* PtSe<sub>2</sub>Br<sub>2</sub>, neutral Se-on-Br antisite defect in a sheet, cell size N<sub>atoms</sub> = 20: HSE06 computed widest gap near the Fermi level 0.867 eV, computed gap between filled and empty levels 0.867 eV, net spin moment of the cell 1 μB, largest spin moment on one atom 0.557 μB
* rhombohedral ordered PbS<sub>0.75</sub>Se<sub>0.25</sub> in R-3m, no. 166: DSH computed widest gap near the Fermi level 0.663 eV, computed gap between filled and empty levels 0.663 eV
* Sn4GeTe5 in C2/m, neutral O interstitial, 30-atom cell: HSE06 computed widest gap near the Fermi level 0.489 eV, computed gap between filled and empty levels 0.000 eV
* KScSe2 in R-3m: MGGAC computed widest gap near the Fermi level 2.169 eV, computed gap between filled and empty levels 2.169 eV